Computed values

According to DFT-PBE, Sn₂Ge₂SSe₃ (Pm) has a conduction-band effective mass of 0.21 m0.
According to MACE-MPA-0 (machine-learned potential), the (110) face of IrNi₂Au (Pmmm) (8.7 Å film) has an E_surf of 1.50 J/m².
At the DFT-PBEsol level, a (110) film of FePt (about 8 Å thick, with Mn for the outermost Fe) shows a total magnetic moment per atom of 1.91 μB/atom.
At the MACE-MPA-0 (machine-learned potential) level, v(O)⁰ (site 1 of 5) in K₂TaNbO₆ (Pm) (30-atom cell, from the pure elements) shows a defect formation enthalpy ΔHf of 5.19 eV.